Compound; Symmetry; System; measured; Functional; Remark; Result
tetragonal Ta4BC; I422; sheared by +2.25% between the [001] and [100] axes; -; GGA-PBEsol; -; "near-Fermi-level density of states (DOS, window half-width ≈ 0.2 eV) 0.492 states/eV per atom; E_strain 3.492 meV per atom; shearing stress 3.754 GPa"
NiPtS2; P-3m1; -; -; GGA-PBE; -; "near-Fermi-level density of states (DOS, window half-width ≈ 0.2 eV) 0.561 states/eV per atom; mean magnitude of the group velocity on the Fermi surface 3.404 10⁵ m/s"
orthorhombic TaNbN2; Pmma; uniaxial strain ∥ [010]: +0.5%; -; PW91; -; near-Fermi-level density of states (DOS, window half-width ≈ 0.2 eV) 0.183 states/eV per atom
orthorhombic Sc2RuFeO6; Pmm2; -; -; GGA-PBE; doubtful; "near-Fermi-level density of states (DOS, window half-width ≈ 0.2 eV) 0.357 states/eV per atom; spin polarization P close to the Fermi level -63.40 %; maximum spin magnetic moment on a single atom 3.505 μ_B"
CdI2-type PtSe2; -; under biaxial strain of -2% in the (0001) plane; -; MS2; -; "near-Fermi-level density of states (DOS, window half-width ≈ 0.2 eV) 0.180 states/eV per atom; mean magnitude of the group velocity on the Fermi surface 4.290 10⁵ m/s"
orthorhombic TiHf2Si6; C222; -; -; DFT-LDA; -; near-Fermi-level density of states (DOS, window half-width ≈ 0.2 eV) 0.385 states/eV per atom
SnBiSbS4; R3m; on the lattice of SnBiSbSe4; -; r2SCAN+rVV10; doubtful; near-Fermi-level density of states (DOS, window half-width ≈ 0.2 eV) 0.100 states/eV per atom
orthorhombic IrWO5; Amm2; under biaxial strain of +1.6% in the (001) plane; -; DFT-LDA; -; near-Fermi-level density of states (DOS, window half-width ≈ 0.2 eV) 0.289 states/eV per atom
orthorhombic Ga2B2N3P; Pmm2; at p = 6 GPa; -; PBE+D3(BJ); -; near-Fermi-level density of states (DOS, window half-width ≈ 0.2 eV) 0.184 states/eV per atom
trigonal TaMoSe2Te2; P3m1; under biaxial strain of +0.8% in the (0001) plane; -; WC; -; near-Fermi-level density of states (DOS, window half-width ≈ 0.2 eV) 0.510 states/eV per atom
cubic RhSn; P213; uniaxial strain ∥ [110]: +0.5%; -; DFT-LDA; doubtful; near-Fermi-level density of states (DOS, window half-width ≈ 0.2 eV) 0.234 states/eV per atom
tetragonal ZrHfSe4; P4/mmm; at the lattice parameters of ZrVSe4; -; GGA-PBE; doubtful; near-Fermi-level density of states (DOS, window half-width ≈ 0.2 eV) 0.362 states/eV per atom
LuPtIn2; P4/mmm; -; -; WC; -; "near-Fermi-level density of states (DOS, window half-width ≈ 0.2 eV) 0.537 states/eV per atom; mean magnitude of the group velocity on the Fermi surface 6.957 10⁵ m/s"
RuCo8Ni; P3m1; -; -; GGA-PBEsol; -; "near-Fermi-level density of states (DOS, window half-width ≈ 0.2 eV) 0.968 states/eV per atom; spin polarization P close to the Fermi level -45.95 %; maximum spin magnetic moment on a single atom 1.661 μ_B"
rock-salt TiN; -; -; shear modulus 192 GPa (cubic), Young's modulus 440 GPa, C11 631 GPa (cubic), C12 165 GPa (cubic); r²SCAN; -; "near-Fermi-level density of states (DOS, window half-width ≈ 0.2 eV) 0.407 states/eV per atom; mean magnitude of the group velocity on the Fermi surface 7.308 10⁵ m/s; modulus of rigidity (Hill average) 197.8 GPa; polycrystalline Young's modulus (Hill) 485.0 GPa; c11 611.0 GPa; c12 136.7 GPa"
rhombohedral AgIn2; R3m; uniaxial [11-20] strain of +1.5%, laterally clamped; -; GGA-PBE; -; "near-Fermi-level density of states (DOS, window half-width ≈ 0.2 eV) 0.428 states/eV per atom; uniaxial stress (+ tensile, − compressive) 0.666 GPa"
L12 NbZn3; -; -; -; r²SCAN; -; "near-Fermi-level density of states (DOS, window half-width ≈ 0.2 eV) 0.321 states/eV per atom; mean magnitude of the group velocity on the Fermi surface 5.804 10⁵ m/s"
orthorhombic AgCu2Sn; Amm2; under biaxial strain of +0.75% in the (100) plane; -; GGA-PBEsol; -; "near-Fermi-level density of states (DOS, window half-width ≈ 0.2 eV) 0.260 states/eV per atom; E_strain 0.525 meV per atom"
ThPt3; Pm-3m; -; -; r²SCAN; -; "near-Fermi-level density of states (DOS, window half-width ≈ 0.2 eV) 0.523 states/eV per atom; mean magnitude of the group velocity on the Fermi surface 2.175 10⁵ m/s; modulus of rigidity (Hill average) 45.33 GPa; polycrystalline Young's modulus (Hill) 125.9 GPa; c11 260.3 GPa; c12 152.3 GPa"
tetragonal KLaRu2O6; P4/mmm; -; -; GGA-PBEsol; -; near-Fermi-level density of states (DOS, window half-width ≈ 0.2 eV) 0.716 states/eV per atom
rhombohedral NaAu4Sb2; R-3m; at the lattice parameters of NaPt4Sb2; -; r²SCAN; doubtful; near-Fermi-level density of states (DOS, window half-width ≈ 0.2 eV) 0.260 states/eV per atom
cubic CaTaO3; Pm-3m; -; -; GGA-PBEsol; -; "near-Fermi-level density of states (DOS, window half-width ≈ 0.2 eV) 0.229 states/eV per atom; modulus of rigidity (Hill average) 61.38 GPa; polycrystalline Young's modulus (Hill) 167.3 GPa; c11 433.9 GPa; c12 87.78 GPa; c44 25.27 GPa"
NbC; P63/mmc; -; -; GGA-PBEsol; -; "near-Fermi-level density of states (DOS, window half-width ≈ 0.2 eV) 0.455 states/eV per atom; mean magnitude of the group velocity on the Fermi surface 5.865 10⁵ m/s"
ScCu2; I4/mmm; +1.6% biaxial strain in the (001) plane, other dimensions held; -; GGA-PBE; -; "near-Fermi-level density of states (DOS, window half-width ≈ 0.2 eV) 0.403 states/eV per atom; mean magnitude of the group velocity on the Fermi surface 4.965 10⁵ m/s; E_strain 4.792 meV per atom; mean biaxial stress (tension positive) 3.168 GPa"